TaN [No. 225], tensile axis ∥ [110], all other σij = 0 by RPBE (remark: the same calculation in r2SCAN missed its lab check; in r2SCAN the structure is unstable, or nearly so, even before it's strained; earlier instabilities weren't tested) -> ideal tensile strength (ITS, first local maximum in true stress) 9.96 GPa
C [No. 227], stretched along [111] with all other stress components relaxed to a constant 2 GPa hydrostatic tension, stress and strain in excess of their hydrostatic values by RPBE (remark: not checked against measurements) -> ideal tensile strength (ITS, first local maximum in true stress) 77.0 GPa, engineering strain corresponding to the ideal tensile strength 12.5 %
GaN [No. 186], WZ phase, relaxed [0001] tensile test, constant P = −2 GPa, σ and ε referenced to the hydrostatic state by PBEsol (remark: not checked against measurements) -> ideal tensile strength (ITS, first local maximum in true stress) 31.1 GPa, engineering strain corresponding to the ideal tensile strength 13.4 %
LiNbO3 [R3c], LiNbO3-type structure, in tension along [10-11], other stresses relaxed by r2SCAN (remark: this method missed its lab check; the structure may change to another form before the highest stress; in r2SCAN an instability sets in before the peak) -> ideal tensile strength (ITS, first local maximum in true stress) 11.7 GPa, normalised ideal strength σid/E 0.066
HfO2 [No. 14], tensile loading ∥ [001], lateral and shear stresses relaxed, baddeleyite structure, a < b < c, monoclinic angle β = 100° by PBEsol (remark: the same calculation in r2SCAN missed its lab check) -> ideal tensile strength (ITS, first local maximum in true stress) 18.8 GPa
Si [Fd-3m], ordered alloy with Se on 1 of 16 Si sites, neutral Si15Se cell of symmetry F-43m, in tension along [111], other stresses relaxed by RPBE (remark: not checked against measurements; the structure may change to another form before the highest stress; earlier instabilities weren't tested) -> ideal tensile strength (ITS, first local maximum in true stress) 12.6 GPa, engineering strain corresponding to the ideal tensile strength 15.9 %, change in ideal tensile strength relative to the pure host -31.2 %
WSi2 [No. 139], C11b, tension ∥ [001], all other σij = 0 by PBEsol (remark: the same calculation in r2SCAN missed its lab check; in r2SCAN an instability sets in before the peak) -> ideal tensile strength (ITS, first local maximum in true stress) 37.0 GPa
Ge [No. 227], tensile axis ∥ [110], all other σij = 0 by HSE06 on r²SCAN geometries (remark: the same calculation in r2SCAN missed its lab check) -> theoretical tensile strength (estimated at the strain of the r2SCAN stress peak) 14.1 GPa
Σ9 (221)[1-10] symmetric tilt grain boundary in CsCl-type NiAl, tensile test perpendicular to the GB plane at 0 K with fixed in-plane lattice parameters, 56-site bicrystal 4.0 Å wide at its narrowest, GBs 14 Å apart, E_cut = 450 eV by r2SCAN (remark: not checked against measurements; a lower structure of the boundary may exist; usually a few % past an instability) -> maximum normal stress in a first-principles tensile test 22.6 GPa
RuAl [No. 221], relaxed [111] tensile loading at a fixed hydrostatic pressure of 8 GPa, with the pressurized crystal as the stress and strain reference by PBEsol (remark: not checked against measurements; in r2SCAN an instability sets in before the peak) -> ideal tensile strength (ITS, first local maximum in true stress) 28.2 GPa, engineering strain corresponding to the ideal tensile strength 17.5 %
Σ3 (111)[1-10] symmetric tilt grain boundary in fcc Rh, tensile test perpendicular to the GB plane at 0 K with fixed in-plane lattice parameters, 12-site bicrystal 2.7 Å wide at its narrowest, GBs 13 Å apart, E_cut = 450 eV by RPBE (remark: not checked against measurements; usually a few % past an instability) -> maximum normal stress in a first-principles tensile test 32.9 GPa
AlN [No. 186], ordered C-for-Al substitution (1 per 8 Al sites), wurtzite phase, neutral Al7CN8 cell with P3m1 symmetry, under uniaxial tensile stress in the [0001] direction by PBEsol (remark: not checked against measurements; earlier instabilities weren't tested; the crystal gives way abruptly) -> ideal tensile strength (ITS, first local maximum in true stress) 27.3 GPa, engineering strain corresponding to the ideal tensile strength 10 %